Simulation summary

We ran r2SCAN on trigonal Hf₂TiCN₂ in P3̄m1 (on the lattice of Hf2ZrCN2) and found that its calculated band gap is 0.00 eV.

We ran r²SCAN+rVV10 on h-BN in P63/mmc (-1.5% biaxial strain in the (0001) plane) and found that its calculated band gap is 4.24 eV. Measurements on unstrained BN (hexagonal, P63/mmc) find a band gap of 5.8 eV (298 K).

We ran PBE on wurtzite aluminum arsenide and found that its calculated band gap is 1.68 eV. As measured, AlAs (F-43m) has a band gap of 2.2 eV (0 K).

We ran HSE06@PBE on monoclinic GeSi₂N₄ in Pm (+2% biaxial strain in the (001) plane) and found that its calculated band gap is 4.62 eV.

We ran GW (G0W0 from LDA) on orthorhombic ordered Ge₀.₅Si₀.₅O₂ in Cmmm (+2% uniaxial strain along [010]) and found that its calculated band gap is 5.27 eV.

We ran PBEsol on NiAs-type chromium monotelluride in P6₃/mmc (+2% uniaxial strain along [11-20], other dimensions held) and found that its calculated band gap is 0.00 eV. In the lab, unstrained CrTe (B8_1 (NiAs type), P63/mmc) shows a band gap of 0 eV (metallic, no gap).

When Sr2PbHf3O9 in P4/mmm is calculated with PBE0@PBE, the calculated band gap is 5.20 eV.

When trigonal ordered Mg₀.₇₅Zn₀.₂₅O in P3m1 is calculated with LDA (VWN), the calculated band gap is 2.19 eV.